Task: estimate the r2SCAN result for a Pb(Al) center in LaPt3Al2 in P6/mmm, hexagonal (1 out of 12).
Answer: energy of substitution 2.6 eV

Q: What does r2SCAN give for a Bi(Ta) center in ditantalum nitride in P-31m, trigonal (1 out of 18)?
A: The energy of substitution is 5.4 eV.

Q: What does MACE-MPA-0 (machine-learned potential) give for Zn substituting for Ni in gamma′-Ni3Al in Pm-3m (1 in 24)?
A: The energy of substitution is -0.1 eV.

Task: estimate the HSE06 result for P substituting for N in CaNiN in P42/mmc (1 in 8).
Answer: energy of substitution 0.9 eV

Task: estimate the PBEsol result for La substituting for Ba in Ba2SrS3 in P-3m1 (1 in 18) (remark: doubtful).
Answer: energy of substitution 0.0 eV

Task: estimate the SCAN result for a Cl(F) center in calcium hexafluorotitanate in Fm-3m, cubic (1 out of 24) (remark: doubtful: it includes the strain energy of another functional's geometry).
Answer: energy of substitution 2.6 eV

Q: What does HSE06 give for a Sn(As) center in PdAsO4 in I41md, tetragonal (1 out of 6)?
A: The energy of substitution is -2.1 eV.

Q: What does r²SCAN+rVV10+SOC give for Pb substituting for Ga in InGaAsSb in Pmn21 (1 in 8)?
A: The energy of substitution is 1.3 eV.

Q: What does AM05 give for an As(Sb) center in Y5Sb3 in P63/mcm, hexagonal (1 out of 12) (remark: doubtful: it includes the strain energy of another functional's geometry)?
A: The energy of substitution is -0.2 eV.

Q: What does GAM give for a Hf(Np) center in NpSi3 in P4/mmm, tetragonal (1 out of 8) (remark: doubtful)?
A: The energy of substitution is 1.4 eV.

Task: estimate the HSE06 result for a S(P) center (site 2 of 4) in In6GaP7 in P1, triclinic (1 out of 14) (remark: doubtful: it includes the strain energy of another functional's geometry).
Answer: energy of substitution 0.6 eV

Task: estimate the PBEsol result for a Ga(Zn) center in CdHg2ZnS4 in R3m, rhombohedral (1 out of 4).
Answer: energy of substitution 0.7 eV

Task: estimate the PET-OMat-S (machine-learned potential) result for Ge substituting for Al (site 2 of 2) in Al2B3As3Sb2 in C2 (1 in 10).
Answer: energy of substitution 1.1 eV

Q: What does r²SCAN+rVV10+SOC give for a Cd(Zn) center in LiZn2GaS4 in I-42m, tetragonal (1 out of 8)?
A: The energy of substitution is 0.5 eV.

Q: What does PBEsol give for a Hg(Ga) center in Ti3Ga2O in P4132, cubic (1 out of 8)?
A: The energy of substitution is 1.0 eV.

Task: estimate the HSE06 result for Ni substituting for Cu (4-fold site) in Ca2MgCu3As4 in P-4m2 (1 in 12).
Answer: energy of substitution 0.4 eV